DFT (r2SCAN) gives a Ga atom (bonded to 5 O; 2.73 Å from the defect) at interstitial H (charge -1; as H on metal; nearest metals Ga at 1.6 Å, Ga at 2.7 Å, Ga at 3.2 Å, Ga at 3.2 Å and Zn at 3.4 Å) in amorphous Ga-Zn-O with Ga:Zn = 5:1 (remark: such values missed their lab check; a learned potential made the glass; usually not the lowest form at this charge; includes a lasting rearrangement of the glass) a C_Q(⁷¹Ga) of -24.1 MHz and an EFG tensor asymmetry of 0.77. RPBE//rev-vdW-DF2 predicts that the reaction H2* → 2 H* on Si-terminated tetragonal WSi2(112) precovered with 12.1 Si per nm² (1.24 nm² cell) (remark: not checked against measurements; the surface itself rearranges) has a Δ<sub>r</sub>E for separately adsorbed species of -0.39 eV. DFT (r2SCAN) gives an In atom (bonded to 6 O; 3.91 Å from the defect) at an O vacancy holding two H (charge +2; as one H on metal and a hydroxyl; the missing O was bonded to 2 In and 1 Ga; nearest metals Ga at 1.9 Å, In at 2.7 Å, Ga at 3.0 Å, Ga at 3.2 Å and In at 3.4 Å) in amorphous In-Ga-O with In:Ga = 1:2 (remark: not checked against measurements; a learned potential made the glass; without the cell's charged background, about 0.2 eV higher per unit of positive charge; with the core hole its sign may differ) an In 1s binding energy shift without final-state effects, relative to the In average in the defect-free film of -0.34 eV and a ΔE<sub>B</sub>(In 1s, initial state) with respect to the same site in the defect-free cell of 0.02 eV. binary-encounter-Bethe (BEB) theory on G0W0 levels//ωB97X-D3(BJ) predicts that gaseous Ni(CO)2(PF3) (name: dicarbonyl(trifluorophosphine)nickel) (remark: not checked against measurements) has a σ<sub>max</sub> (total electron-impact ionization) of 16.0 Å² and an electron ionization (EI) cross-section peak energy of 108 eV. BEEF-vdW on rev-vdW-DF2 geometries gives an ordered monolayer of C6H6O (R-OH → RO* + H*, R = phenyl, H* on a surface anion) on bare GaN(10-10) (3.04 molecules per nm², 1 per cell) (remark: not checked against measurements) a reaction energy per molecule relative to the uncoated surface and gas-phase molecules (negative = favorable) of -2.77 eV. r²SCAN ΔSCF on r²SCAN+rVV10 geometries gives a surface O atom (bonded to 2 Zr, and to Hf of the adsorbate; 0.2 Å below the adsorbate-free surface's top heavy atom; O-Zr 2.14 to 2.17 Å, O-adsorbate Hf 2.00 Å) beside the adsorbed product of the step O-H* + O-Hf(C5H5)(NMe2)2* → (O)2Hf(C5H5)(NMe2)* + HNMe2 (earlier: HfCp(NMe2)3 binds at O-H and loses NMe2 as HNMe2) on hydroxylated m-ZrO<sub>2</sub>(001) slab with 7.5 bridge-bonded OH per nm² of surface (coverage 0.93 per nm²) (remark: its lab check passed, but had no case like this; the product may have lower forms) a binding energy E<sub>b</sub> of the oxygen 1s level with respect to the vacuum level of the surface without adsorbates (calibrated to one measured line) of 535.58 eV, an O 1s core-level shift with respect to the substrate line of 0.56 eV, an O 1s initial-state shift vs. the substrate line of 0.39 eV and a relaxation contribution to the O 1s chemical shift with respect to the substrate peak of 0.17 eV. DFT (r2SCAN) gives a single H trapped at an O vacancy in amorphous Ga–Zn–O with an Ga:Zn cation ratio of 1:5 (charge +1, with H bonded to Zn at 1.64 Å, Zn at 1.79 Å, and 2.49 Å from the nearest O) (remark: a learned potential made the glass; this method's wavenumbers just missed their lab check) a highest harmonic vibrational frequency of H of 1530 cm⁻¹ and a Bader charge on H of -0.44 e. hybrid DFT (HSE06) predicts that the Ir<sub>Ga</sub> defect in zinc-blende GaAs (charge +1, spin 1/2, about C3v symmetry, nucleus: Ga with 4 As at 2.45 to 2.46 Å, 8.07 Å from the atom with the most spin, mean of 3 alike) (remark: sensitive to the k-mesh) has a net unpaired spin inside the atomic Voronoi polyhedron of 0.005 electrons, a spin-up minus spin-down s occupation in the atom's PAW sphere of 0.002 electrons, a p-projected spin magnetization within the atom's PAW sphere of 0.002 electrons and an integrated d spin density inside the atomic PAW sphere of 0.001 electrons.